Calculated properties

A Zn atom (bonded to 3 O and 1 H; to 4 O without the defect; 2.00 Å from the defect) at an O vacancy holding one H (charge +1; as H on metal; the missing O was bonded to 1 In, 1 Ga and 1 Zn; nearest metals Ga at 1.7 Å, Zn at 2.1 Å, In at 2.3 Å, Zn at 2.8 Å and Zn at 3.0 Å) in amorphous InGaZnO4 was studied in r2SCAN (remark: such values missed their lab check; a learned potential made the glass), where its ⁶⁷Zn C_Q equals 41.6 MHz and its EFG asymmetry parameter η equals 0.69.